[DFT (r2SCAN)] La2ScInN [P4/mmm]: K0 = 77 GPa
[r2SCAN+rVV10] romarchite (tin(II) oxide): unit-cell edge length a = 3.800 Å, cell parameter along the c axis = 4.754 Å, density = 6.519 g/cm^3, average nearest-neighbor distance ⟨dNN⟩ = 2.221 Å; vs observed: a = 3.796 Å (litharge type (B10)), density 6.45 g/cm³ (tP4)
[hybrid DFT (HSE06)] Al8N7As [Fmm2] (remark: doubtful: it includes the strain energy of another functional's geometry): formation energy per atom = -1.24 eV atom⁻¹
[BEEF-vdW] Fe3Ir [P4/mmm]: single-crystal elastic constant C12 = 90.09 GPa, single-crystal elastic constant C13 = 156.2 GPa, single-crystal elastic constant C33 = 277.1 GPa, single-crystal elastic constant C44 = 128.9 GPa, highest spin moment of any atom = 2.803 μ_B, ν_VRH = 0.296
[HSE06+D3] C6Br4O6Ru2 [C2/m], +2.4% shear strain between [100] and [010] (remark: doubtful): reciprocal of the direction-averaged inverse hole effective mass = 5.048 m_0
[optB88-vdW] Cd2Ge3O8 [C2/m], +2.4% uniaxial strain along [100]: calculated minimum vertical band gap = 1.776 eV
[AM05] MgCd3O4 [Pmmm], +3% biaxial strain in the (001) plane, other dimensions held: calculated VBM–CBM gap = 0.00 eV
[hybrid DFT (HSE06)] NaZn4As3 [P4/mmm]: calculated VBM–CBM gap = 0.81 eV